O2 adsorbed on bare W(110), coverage 0.88 per nm², intact; vdW-DF2 (remark: at best metastable, as a reacted form is lower in r2SCAN+rVV10); shortest adsorbate–surface O–W distance: 1.86 Å